Simulation summary

We ran GFN1-xTB (tight binding) on β-Si3N4 (P63/m) (+0.75% uniaxial strain along [0001]) and found that its hole mass (harmonic mean over directions) is 1.685 m_e, its energy relative to the unstrained cell is 0.636 meV/atom and its uniaxial stress, positive in tension is 2.395 GPa.

When trigonal HfZrSnS₆ (P3m1) is calculated with PBE+D3(BJ), the hole mass (harmonic mean over directions) is 0.687 m_e.